TaNb₃As₂P₂ in No. 25 by PET-MAD-S 1.6 (machine-learned potential) -> atomic volume 17 Å^3/atom
fluorite-type PtSn₂ by GGA-PBE -> formation energy per atom -0.4 eV atom⁻¹
SnS2, sheet, +1.5% biaxial strain in its plane by GGA-PBEsol -> electron affinity χ 5.3 eV
IrNi₃Ge₂Si₂ in No. 6, at 3 GPa by LDA -> calculated E_gap 0.0 eV